| crystal | symmetry | case | theory | remark | result |
|---|---|---|---|---|---|
| NbNi₂Al | P6₃/mmc, no. 194 | zinc substituting for aluminum, sublattice concentration 1/8 | HSE06 | doubtful: the average over energy may be far from the value at the Fermi level itself, and can even change the other way | density of states within about 0.4 eV of the Fermi level 0.335 states/eV per atom |
| Ta₂NbNi₃Al₆ | Cm, no. 8 | neutral missing aluminum atom (site 4 of 6), 36-site supercell | r2SCAN | - | density of states within about 0.4 eV of the Fermi level 0.636 states/eV per atom |
| ScRhAs | P-62m | (10-10) surface, 17.0 Å film | r2SCAN+SOC | - | work function 3.51 eV |
| TiWN₂(112̄0) slab | P3m1, no. 156 | 6.1 Å thick film | r2SCAN | - | mean distance to the nearest neighbour 1.932 Å; distance between the film's outermost nuclei 5.180 Å; shortest distance between two atoms 1.867 Å |
| VWTaC3 | P3m1 | (11-20) surface, 4.6 Å film | HSE06 | - | calculated band gap 0.00 eV |
| Pd2AuSn | P4/mmm | Ga substituting for Sn, 1 in 8 | vdW-DF2 | - | density of states within about 0.4 eV of the Fermi level 0.489 states/eV per atom |
| V2MoPd | P4/mmm | - | r2SCAN | - | lattice constant a 3.082 Å; lattice constant c 6.013 Å; density 8.843 g/cm³; mean distance to the nearest neighbour 2.620 Å; shortest distance between two atoms 2.592 Å |
| MgLaAgIn | F4̄3m, no. 216 | tin substituting for indium, sublattice concentration 1/8 | PBEsol | - | substitution energy -0.33 eV |
| SnTiO₃ | P1̄, no. 2 | vanadium substituting for titanium, sublattice concentration 1/6 | rVV10 | doubtful: it relaxed to a cell whose proportions differ from the given one's by over 8% | substitution energy 2.34 eV |
| Ti₃Ta₃C₄Si₂ | P3̄m1, no. 164 | neutral titanium-on-tantalum antisite defect (3-fold site), 48-atom host supercell, chemical potentials taken from the elemental phases | HSE06 | doubtful: it includes the strain energy of another functional's geometry | formation energy -0.73 eV |
| BaCaCdAsBi | Cmc21 | (010) surface, 9.3 Å film | HSE06 | - | ionization potential 2.43 eV |
| Ca₄ZrPd₅(101) slab | P4/mmm, no. 123 | 10.1 Å thick film | rev-vdW-DF2 | - | calculated band gap 0.00 eV |
| Cr₂Rh | Fd3̄m, no. 227 | manganese substituting for chromium, sublattice concentration 1/16 | MS0 | - | density of states within about 0.4 eV of the Fermi level 0.784 states/eV per atom |
| RuB2 | Pmmn | Ga substituting for B, 25% Ga | TM | - | density of states within about 0.4 eV of the Fermi level 0.298 states/eV per atom |
| Ti₂V₂N | P4/mmm, no. 123 | - | HISS | - | density of states within about 0.4 eV of the Fermi level 0.469 states/eV per atom |
| VGa₂Al₈ | P1̄, no. 2 | - | PET-OMAD-S (machine-learned potential) | - | formation energy -0.06 eV per atom |